r2SCAN meta-GGA gives BaSnAs in P21/m a mean distance from the Sn site to its 2 nearest neighbours of 3.106 Å.